First-principles data

Crystal & Space group & Case & Method & Remark & Result \\
\hline
gas-phase oxidative addition Rh(hfac)(CO)2 + NH3 → RhH(hfac)(NH2)(CO)2, hfac = 1,1,1,5,5,5-hexafluoropentane-2,4-dionate & - & hfac: hexafluoroacetylacetonate & PW6B95-D3(BJ)//ωB97X-D3(BJ) & the same calculation in ωB97M-V missed its lab check on activation energies & activation enthalpy at 298 K relative to the separated reactants on the singlet surface 172.3 kJ mol⁻¹ \\
AlN & - & Al-site Y paired with Al-site Be (YAl–BeAl), ground-state structure at each charge state q & HSE & not checked against measurements & relaxation volume in charge state 0 6.8 Å^3; slope of the defect formation energy versus biaxial strain in the (001) plane (tensile positive) for charge state 0 -157 meV/%; strain derivative of the defect formation energy for uniaxial stress along [100] (tensile strain positive), charge state 0, minimum over defect orientations -86 meV/%; strain derivative of the defect formation energy for uniaxial stress along [100] (tensile strain positive), charge state 0, maximum over defect orientations -29 meV/% \\
Pt adatom defect on a suspended 1T-ZrS2 monolayer & - & - & HSE & at one charge the adatom has sunk in, nearly as a split interstitial; such values missed their lab check & (+2/0) charge transition level above the VBM 0.42 eV; (+2/0) charge transition level below the CBM 1.63 eV; ε(+2/0) vs. vacuum -6.69 eV \\
a-InGaZnO4 surface at a coverage of 6.9 OH/nm² & - & band of the Al-O stretch of O bonded to Al and two Zn (one mode per cell) at the reacting site after the step O-H* + O-AlCl2* → (O)2AlCl* + HCl (earlier: AlCl3 monomer binds at O-H and loses Cl as HCl), slab model with a cell area of 1.2 nm² & GGA-PBEsol & not checked against measurements; one small patch, and a learned potential made the glass; other bonds also changed, which the equation doesn't show; the product may have lower forms; rough, from few k-points & integrated IR absorption intensity per cell, summed over both in-plane polarisations 290 km/mol \\
3C-SiC & - & Si-site vacancy paired with a C-on-Si antisite defect (VSi–CSi), ground-state structure at each charge state q & HSE & the spin is unsure; not checked against measurements & minimum principal component of the elastic dipole tensor, charge state -1, Fermi level at the valence band maximum (positive for expansion) -14.5 eV; intermediate principal value of the elastic dipole tensor (positive = expansive) for charge state -1, Fermi level at the VBM -12.4 eV; highest principal component of the elastic dipole tensor, P_max (charge state -1, Fermi level at the valence band maximum, positive for expansion of the host) -6.0 eV \\
Sb adatom defect in free-standing monolayer GaSe & - & - & HSE & not checked against measurements & neutral-state formation energy with the Sb chemical potential set to elemental solid Sb 2.46 eV \\
In-Ga-Zn oxide (amorphous, 3:2:1 metal atomic ratio) & - & O atom (bonded to 2 In and 1 Zn; 3.23 Å from the defect) at an O vacancy holding one H (charge -1; as H on metal; the missing O was bonded to 1 In, 1 Ga and 1 Zn; nearest metals In at 1.7 Å, Ga at 1.8 Å, Ga at 2.7 Å, Ga at 3.1 Å and In at 3.7 Å) & r²SCAN & not checked against measurements; a learned potential made the glass; metals trap two of the electrons, and in HSE06 such forms are almost never as stable as charge +1; includes a lasting rearrangement of the glass; without the cell's charged background, about 0.2 eV higher per unit of positive charge; with the core hole its sign may differ & O 1s binding energy shift in the initial-state approximation, relative to the O mean in the pristine film -0.42 eV; initial-state O 1s core-level binding energy shift relative to the same atom in the defect-free structure 0.16 eV \\
GaN(10-10) with 1.0 × 10¹⁴ NH2 cm⁻² replaced by Br, starting from one NH2 per top Ga and one H per top N & - & reaction NH2(surface) + 1/2 Br2(g) → Br(surface) + 1/2 N2(g) + H2(g), in-plane supercell area: 0.99 nm2 & r2SCAN+rVV10 & not checked against measurements & mean reaction energy between zero coverage and this coverage -0.75 eV \\
Si & #227 & interstitial W in the core of the full 60° dislocation, Burgers vector 1/2⟨110⟩, line along ⟨110⟩, glide plane (111), core structure: glide set, with a 5/7 ring and its core atoms paired along the line, one defect per 15.4 Å of line & r²SCAN & this method missed its lab check & defect–dislocation binding energy at EF = EV + 0.21 eV, positive for attraction 0.54 eV; defect–dislocation binding energy at EF = EV + 0.34 eV, positive for attraction 0.54 eV \\
OH/NH-terminated β-Si3N4(0001) with 6.0 OH nm⁻² and 6.0 NH nm⁻² & - & surface O atom (bonded to Si, and to Zr of the adsorbate; accepting an H bond from N; 0.1 Å above the adsorbate-free surface's top heavy atom) beside reacted Zr(NEtMe)4 (turned into C12H33N4Zr (with H from the slab, on O)), adsorbate coverage of 0.67 per nm² & r2SCAN ΔSCF on r2SCAN+rVV10 geometries & its lab check passed, but had no case like this; the surface is metastable, as it has a lower form; other products may be lower & O 1s BE (vs. E_vac of the adsorbate-free surface, one-point calibration to experiment) 535.55 eV \\
zinc blende SiGe & - & Ge-site vacancy paired with Si-site C (VGe–CSi), ordered compound, not a random alloy, M_tot(q = -1) = 1 μB, M_tot(q = -2) = 0 μB & DD-r2SCAN & the same atoms are lower as another defect & configuration-coordinate difference ΔQ between the q = -1 and q = -2 equilibrium geometries 1.58 amu^½ Å; max. atomic displacement, -1/-2 0.21 angstrom \\
Q³ α-cristobalite SiO2(101) surface (4.9 SiOH nm⁻²) & - & band of the bend of OH bonded to Hf (mixed with the motion of the slab's own bonds; torsion of OH bonded to Si; one mode per cell) at the reacting site before the step Hf-O-H* + ZnEt2 → Hf-O-ZnEt* + C2H6 (earlier: HfCl4 binds at O-H and loses Cl as HCl, then H2O replaces the grafted group's Cl with OH, releasing HCl (three times)), slab model with a cell area of 1.6 nm² & r2SCAN+rVV10 & not checked against measurements; less sure, as it couples to atoms that were held & absolute IR intensity A per cell (E-field perpendicular to the surface) 5.2 km/mol \\
an extra Mo atom in amorphous SiO2 of low density & - & charge 0, mean over cells' lowest sites & r²SCAN & this method missed its lab check; the glass is a bond-switching model & separation of the molybdenum atom from its closest neighbor 1.98 angstrom \\
monoclinic HfO2 & #14 & O-site vacancy paired with Hf-site Ba (VO–BaHf), O site in a shell of 3 Hf, mean radius 2.08 Å, charge states 0 and -1 with net moments of 0 μB and 1 μB respectively & DD-r2SCAN & such barriers missed their lab check, and real ones can be far lower & classical electron-capture energy barrier from the crossing of the configuration-coordinate curves, initial charge 0 0.00 eV; Marcus barrier for conduction-band electron capture by the 0 charge state 0.00 eV \\
C & Fd-3m & interstitial B, net spin 0 μB at charge +1 and 1 μB at charge 0, in a metastable form at charge +1 & HSE & such energies were too low in their lab check & vertical emission energy for radiative electron capture at charge state +1 4.00 eV; vertical photoionisation energy for electron release from charge state 0 4.30 eV; vertical emission energy for radiative capture of a hole by the defect in charge state 0 0.99 eV; vertical absorption energy for exciting a valence band electron to the defect at charge +1 1.29 eV \\
amorphous GaZnO_x (Ga/Zn = 1/1) & - & Zn atom (bonded to 4 O; 2.44 Å from the defect) at an O vacancy (charge +2; the missing O was bonded to 1 Ga and 3 Zn; nearest metals Ga at 2.1 Å, Zn at 2.2 Å, Zn at 2.3 Å, Zn at 2.4 Å and Zn at 3.7 Å) & HSE06 on r2SCAN geometries & such values missed their lab check; a learned potential made the glass & zinc-67 quadrupolar coupling C_Q 44.9 MHz \\